First-principles data

- β-Si3N4(0001) with 6.0 OH and 6.0 NH per nm², after replacing 0.7 OH per nm² by Cl, 1.50 nm² cell: r2SCAN+rVV10 (remark: the starting surface has a lower form) mean Bader charge before the modification (surface Si bonded to 1 Cl of the added atoms) 3.25 e, mean Bader charge after the modification (surface Si bonded to 1 Cl of the added atoms) 3.18 e, mean length of the intact back bonds to N before the modification (surface Si bonded to 1 Cl of the added atoms) 1.724 Å, mean length of the intact back bonds to N after the modification (surface Si bonded to 1 Cl of the added atoms) 1.714 Å